Computed values

crystal  system  method  remark  barrier to jump into a neighbouring Cu vacancy [eV]
Cu-site K in amorphous Cu50Ta50  averaged over sites  PBEsol on r2SCAN geometries  not checked against measurements; a learned potential made the glass; only 1 site gave a value; sites were chosen for an easy hop of the host's atom  0.24